Computed values

| crystal | symmetry | system | theory | remark | Eb(solute–vacancy), with Eb > 0 for attraction [eV] |
|---|---|---|---|---|---|
| hexagonal vanadium nitride (VN) | P-6m2 | vacancy-mediated Mn diffusion, occupying the N lattice site, associated with a missing N atom | r²SCAN | not checked against measurements | 0.46 |